S interstitial solute at the 70° (10 $\bar{6}$ $\bar{4}$ 1)/(8 $\bar{6}$ $\bar{2}$ $\bar{9}$) asymmetric GB in hcp-Ru, site 11 of 76, sorted from most to least stable with an ML potential, 0.99 solute atoms nm⁻² | r2SCAN | minimum S-Ru internuclear distance: 2.26 angstrom | Bader charge q$_B$ of the S impurity: -0.59 e | Voronoi volume of the sulfur solute atom: 12.8 Å^3
aqueous-phase reaction of F⁻ with Si(SiH$_3$)$_2$(OH)-SiH$_3$ (Si cluster model) that breaks the Si-Si bond, with 3 extra explicit water molecules and 1 M etchant, via an associative route | PBE0-D3(BJ)/SMD//B3LYP-D4 (remark: this method missed its lab check; the change with temperature is unreliable) | lg(k/s⁻¹) per bond from Eyring theory at 80 °C and c(etchant) = 1 mol/L: 0.0
LiNbO3-type LiTaO$_3$, Si interstitial, Δμ$_i$ = 0 for all elements, relative to the elemental phases | HSE06 (remark: a lower state may be missing; the guest may have taken a host atom's site; not checked against measurements) | formation energy ΔE$_f$ with the Fermi level at the center of the bandgap: -3.80 eV | energetically most favorable charge state, Fermi level halfway between VBM and CBM: 4 e | defect formation energy ΔH$_D$,q (q = +4, E$_F$ = E$_V$): -14.78 eV
rutile-type TiO$_2$(110) fluorinated to 5.2 terminal F and 5.2 bridging F per square nanometer, etch step *TiF + *O + HF(g) + HF(g) → *TiF-F + *O-H + HF(g) (HF splitting its H-F bond over TiF and O, with a second HF as the proton's relay), periodic surface cell, 1.15 nm² in area | RPBE//r²SCAN+rVV10 (remark: not checked against measurements; sensitive to the slab's thickness; the surface is metastable, as it has a lower form) | energy barrier from the adsorbed state: 1.44 eV | energy of the TS referenced to the separated reactants: 1.38 eV | E$_{TS}$ − E$_{products}$(ads): 0.43 eV
a free-standing (101) film of 8 cation layers cut from polar orthorhombic (Pca21) HfO2, polar axis c, at -1.5% biaxial strain, bare, faces named by its polarization as cut | HSE06 on r²SCAN+rVV10 geometries (remark: not checked against measurements) | excess energy of the equally strained parent bulk over the zero-strain bulk monoclinic polymorph (P21/c): 95.0 meV per cation
reaction of adsorbed NH$_3$ with adsorbed O to form adsorbed NH$_2$ and adsorbed OH on the Si-terminated (10$\bar{1}$2) facet of NbSi$_2$ | harmonic transition-state theory on r²SCAN+rVV10//rev-vdW-DF2 (remark: the same calculation in rev-vdW-DF2 missed its lab check on barriers; the surface itself rearranges; the barrier may be too low, as DFT didn't follow the whole path) | base-10 logarithm of the per-site forward rate constant in s⁻¹ at 200 °C and unit coverages: 7.5 | base-10 logarithm of the per-site forward rate constant in s⁻¹ at 300 °C and unit coverages: 8.3 | base-10 logarithm of the per-site forward rate constant in s⁻¹ at 400 °C and unit coverages: 8.9
La2Al3Ge4 (Cmce), r2SCAN structure, axes a < c < b | r2SCAN | mean Fermi velocity v$_F$: 6.17 ×10⁵ m/s
the gas-phase dissociation CrO3 → CrO2 + O | r²SCAN-D4//ωB97X-D3(BJ) (remark: not checked against measurements; the double hybrid and the other functionals disagree) | 0 K bond dissociation energy: 5.01 eV